amorphous In-Ga-O with In:Ga = 1:5, O atom (bonded to 2 In and 2 Ga at 1.93 to 2.40 Å), quenched structure 7, no defects; r2SCAN with semicore states (remark: such values missed their lab check; a learned potential made the glass; the sign means little, as η is near 1); oxygen-17 quadrupolar coupling C_Q: -2.63 MHz
Sn(NMe2)4 adsorbed on GaN(0001), with OH on three in four of the top Ga atoms and H2O on the rest, molecular adsorption, coverage 0.95 nm⁻²; rev-vdW-DF2//r2SCAN+rVV10 (remark: not checked against measurements; the slab has an unscreened polarization field; the surface is metastable, as it has a lower form); Ead (negative values indicate attraction to the surface): -0.86 eV
oxygen vacancy (V_O) close to the interface between amorphous HfO2 and amorphous SiO2 (model 2), 0.6 Å into the amorphous SiO2 from interface 1, total charge 0, reaction: the O vacancy + H2 → 2 H on its cations; r2SCAN + harmonic transition-state theory (remark: one path at one site in one model; the bonds that change differ from those named; only H's modes are counted; no tunnelling; not checked against measurements); hydrogen/deuterium rate ratio of the forward reaction at 125 °C: 1.4; hydrogen/deuterium rate ratio of the forward reaction at 400 °C: 1.5; kH/kD for the reverse reaction at 125 °C: 1.9; kH/kD for the reverse reaction at 400 °C: 1.5
gaseous Zn(SiH3), name: (silyl)zinc; binary-encounter-Bethe (BEB) theory on G0W0 levels//ωB97X-D3(BJ) (remark: not checked against measurements); electron-impact total ionization cross section (TICS) at 50 eV: 8.59 Å²; electron-impact total ionization cross section (TICS) at 70 eV: 8.61 Å²; electron-impact total ionization cross section (TICS) at 100 eV: 8.09 Å²; electron-impact total ionization cross section (TICS) at 200 eV: 6.37 Å²; electron-impact total ionization cross section (TICS) at 500 eV: 3.93 Å²; electron-impact total ionization cross section (TICS) at 1000 eV: 2.49 Å²